Simulation summary

OCHNCHO(a) → CHNCHO(a) + O(a) on the Cu(111) facet; harmonic transition-state theory on RPBE//rev-vdW-DF2; log10 of the forward rate constant in s⁻¹ at 200 °C -12.1; log10 of the forward rate constant in s⁻¹ at 300 °C -7.7; log10 of the forward rate constant in s⁻¹ at 400 °C -4.6; log10 of the reverse rate coefficient in s⁻¹ per surface site at 300 °C, for unit coverages of the reacting species 10.9
4H-CSi, rhodium on the silicon site, on the hexagonal site of Si, net spin 0 μB at charge +1 and 1 μB at charge 0; HISS; ΔQ (+1/0) 0.76 amu^½ Å; largest shift in atomic position between the relaxed +1 and 0 charge states 0.11 angstrom
HfI4 adsorbed on bare α-MoO3(010), coverage 0.77 per nm², intact; rev-vdW-DF2//r²SCAN+rVV10 (remark: not checked against measurements; the gap nearly closes, so it's sensitive to the cell and method; at best metastable, as a reacted form is lower in r2SCAN+rVV10); adsorption energy E_ads (negative = exothermic) -0.44 eV
amorphous solid Al₃Li, melt-quenched; DFT-PBEsol (remark: a learned potential made the glass); density of states at the Fermi energy N(E_F) 0.37 states/(eV atom); energy above the Pm-3m crystal 0.103 eV/atom
Ir_2 on clean MgO(100), unreacted with the surface; HSE06+D3(BJ)//r²SCAN+rVV10 (remark: the same calculation in r2SCAN+rVV10 missed its lab check); energy of the heaped or upright form less the flat-lying form 0.16 eV
cubic CoSi (P2₁3), iridium on the silicon site; RPBE (remark: not checked against measurements; it's magnetic in only some functionals); E_f − E_f,min for Ir sites, Co-rich limit bounded by zero native defect formation energy 0.49 eV; E_f − E_f,min for Ir sites, Si-rich limit bounded by zero native defect formation energy 3.94 eV; relative formation energy of Ir (most stable site = 0) at chemical potentials midway between the two limits 2.21 eV
a-InGaZnO (In:Ga:Zn = 1:3:6), H atom (neighbours Zn at 1.82 Å (which has 3 O), Ga at 1.85 Å (4 O), In at 2.05 Å (5 O); nearest O at 2.44 and 2.51 Å) at an O vacancy holding one H (charge 0; as H on metal; the missing O was bonded to 1 In, 1 Ga and 2 Zn; nearest metals Zn at 1.7 Å, Zn at 1.9 Å, Ga at 2.2 Å, In at 2.3 Å and Zn at 2.8 Å); DFT (r2SCAN) (remark: not checked against measurements; a learned potential made the glass; it may ionize in a larger cell; this form is never the stable one in HSE06); A_iso(¹H) 115 MHz; ¹H A-tensor principal value (smallest by absolute value) 106 MHz; ¹H HFCC (intermediate-magnitude principal component) 110 MHz; principal hyperfine parameter A_ii of ¹H (largest in magnitude) 128 MHz
baddeleyite-type HfO₂, tin–vacancy defect pair (Sn_Hf–V_O), charge -1, spin 1/2, on the O site with 3 Hf at a mean 2.08 Å, about C1 symmetry, nucleus: Sn with 3 O at 2.12 to 2.44 Å, part of the defect and with the most spin; hybrid DFT (HSE06) (remark: the isotropic part lacks core polarization); ¹¹⁹Sn isotropic hyperfine parameter -9557 MHz; anisotropic part (A∥ − a)/2 of the ¹¹⁹Sn hyperfine interaction -307 MHz
gaseous SiCl3(OAc)⁻, doublet, anion of: (acetato)trichlorosilane; ωB97X-D3(BJ); stockholder (Hirshfeld) charge on Si 0.35 e; lowest Hirshfeld partial charge on any Cl atom -0.29 e; max. Hirshfeld charge on one Cl atom -0.22 e; Hirshfeld charge on the acetato ligand -0.62 e; unpaired spin population on silicon from Hirshfeld analysis 0.04; minimum Hirshfeld spin population on any Cl atom 0.00
the gas-phase reaction VCl3(OiPr) → VCl3 + OiPr; a collision-limit estimate on ωB97M(2)//PBE0-D3(BJ) (remark: not checked against measurements); log10 k_∞ (s⁻¹), upper bound, 200 °C -20.0; log10 k_∞ (s⁻¹), upper bound, 300 °C -13.1; log10 k_∞ (s⁻¹), upper bound, 400 °C -8.3
one adsorbed Mo atom at a step along the close-packed direction of Mo(110) with an alternating Mo–Ni edge; transition-state theory on PBEsol (remark: the same calculation in r2SCAN+rVV10 missed its lab check on barriers; the adatom is metastable, as it's lower once it enters or rearranges the surface; the added element's arrangement is assumed); Γ_hop per path on the terrace at 25 °C 3.2 s⁻¹; Γ_hop per path on the terrace at 100 °C 750 s⁻¹; Γ_hop per path on the terrace at 250 °C 380000 s⁻¹; Γ_hop per path on the terrace at 400 °C 1.2e+07 s⁻¹
a-TiO₂ (4.1 OH/nm²), reaction Ru(PhEt)(Et-chd) → Ru(PhEt)* + Et-chd (Ru(PhEt)(Et-chd) = (1-ethyl-1,4-cyclohexadiene)(ethylbenzene)ruthenium), 1.46 nm² cell, gas at 10 Pa; transition-state theory on HSE06-D3(BJ)//r²SCAN+rVV10 (remark: r2SCAN+rVV10 missed its lab check on sticking probabilities; a higher saddle may lie on the way; a lower path may exist; an upper limit; its electronic state is in doubt; may be too low, as electrons probably enter the slab's coarsely sampled conduction band; one patch of a glass that a learned potential made); lg of the reactive collision probability at the surface at 250 °C -5.6
AlMe2Cl adsorbed on bare CoSi2(111), ending in a Si-Co-Si trilayer, coverage 0.91 per nm², reacted: split into AlCH3Cl (on Co and Si) and CH3 (on Si), 1 Al-C bond opened; r²SCAN+rVV10 (remark: not checked against measurements; counts from the monomer, though the vapour can be largely dimers; other products may be lower); reaction energy for chemisorption from the gas, with reaction at the surface (negative = exothermic) -2.32 eV
gas-phase dissociative ionization e⁻ + IrCp(PH3) → Ir(PH3) + Cp⁺ + 2 e⁻; B2GP-PLYP-D3(BJ)//ωB97X-D3(BJ) (remark: not checked against measurements); thermochemical onset at 0 K 11.48 eV
S + Zr system (two neutral atoms in free space), lowest electronic state found, relative to the separate atoms; scalar-relativistic ωB97M-V (remark: not checked against measurements); interatomic potential energy U(r) at r = 1.8 Å -2.753 eV; interatomic potential energy U(r) at r = 2 Å -5.094 eV
gas-phase oxidative addition Ru(CH3)Cp(CO) + NH3 → RuH(CH3)(NH2)Cp(CO); PW6B95-D3(BJ)//ωB97X-D3(BJ) (remark: the same calculation in ωB97M-V missed its lab check on transition metals' reaction enthalpies; a species has a lower, rearranged form); molar reaction enthalpy Δ_rH at T = 298 K 24.5 kJ mol⁻¹
antipolar orthorhombic (Pbca) Hf0.5Zr0.5O2 with Ga on 6.25% of the cation sites and compensating vacancies on 1.56% of the O sites, clamped to the polar phase's (001) plane at +2% biaxial strain, in its own lowest orientation, one quasi-random Hf15Zr15Ga2O63 cell; r²SCAN+rVV10; mean atomic charge of Ga from Bader analysis 1.99 e; mean atomic charge of Hf from Bader analysis 2.73 e; mean atomic charge of Zr from Bader analysis 2.68 e; mean atomic charge of O from Bader analysis -1.35 e
pristine RuAl (110) facet, C atom (bonded to 3 H and In, and to Ru of the surface; one of 2 alike) of intact adsorbed InMe3, coverage 1.00 per nm²; PBEsol ΔSCF on r²SCAN+rVV10 geometries (remark: not checked against measurements; at best metastable, as a reacted form is lower); C 1s CLS (ref.: C bonded to 3 H and In in InMe3 gas, WF of adsorbate-free surface added) -1.21 eV
gas-phase dissociative ionization e⁻ + WCpH → WCp⁺ + H + 2 e⁻; CCSD(T)//ωB97X-D3(BJ) (remark: not checked against measurements; a ground state's spin is unsure); thermochemical onset at 0 K 9.84 eV
In2O3 (Ia-3) with Y on 3.12% of the In sites (9.5×10²⁰ cm⁻³), periodic array of neutral dopants, site beside 6 O, at the undoped r2SCAN lattice, site symmetry 2, no spin-orbit coupling; LAK on r²SCAN geometries (remark: not checked against measurements; another form is close in energy, and other methods may prefer it); conduction band velocity normalized to the undoped band's at the level one electron per dopant would reach (corrected for the dopant array's band folding) 0.98; Bloch spectral weight of the unfolded CB where E_F would lie if each dopant donated one electron 97 %; Y-derived fraction of the conduction band (CB) at the nominal Fermi level for one electron per impurity 0.6 %; wavefunction weight of the undoped conduction band on the replaced atom, at the nominal Fermi level for one electron per impurity atom 1.7 %
cubic AsGa, tellurium on the arsenic site; HSE06 + a hydrogenic model with r²SCAN's band mass (remark: spin-orbit coupling matters here, and is left out; this method missed its lab check); donor level (+1/0) above E_v 1.36 eV; donor level (+1/0) below E_c 0.00 eV [experiment: AsGa (F-43m): defect level below the conduction band = 0.00589 eV (for Te, donor); AsGa (zincblende, F-43m): defect level below the conduction band = 0.0058 eV (for Te, donor)]
second transition state in the aqueous cleavage of the Si-Si bond of SiH(SiH3)2-SiH3 (a cluster model of silicon) by OH⁻, 3 further explicit waters, etchant at 1 mol/L, associative path; at this point: Si-Si breaks; B3LYP-D4/C-PCM; length of the Si–Si bond to the leaving group 2.778 angstrom; magnitude of the imaginary wavenumber 68 cm^-1
gaseous In(NH2)3, name: triamidoindium; ωB97M-V without VV10//ωB97X-D3(BJ); electric dipole moment 2.41 D
Al (Fm-3m), cleavage through a sheet of Cu on Al sites in the (111) plane, 3.63 Cu per nm² or 1 per 4 primitive cells of the plane, neutral cell, cut between atomic planes 2.30 Å apart; PBEsol on rescaled r²SCAN geometries (remark: the same calculation in r2SCAN missed its lab check); change in relaxed cleavage energy per copper atom (energy of segregation from the crystal to the cleaved surface, negative means embrittlement) 0.08 eV; relative change in relaxed work of separation with respect to the pure crystal 2.4 %